First-principles data

1. Bi3V16O32 [P1]: r²SCAN+U elastic constant (C44) 81.2 GPa, elastic constant (C55) 78.6 GPa, elastic constant (C66) 51.1 GPa, elastic constant (C14) -9.4 GPa, elastic constant (C15) 13.8 GPa, elastic constant (C16) -23.3 GPa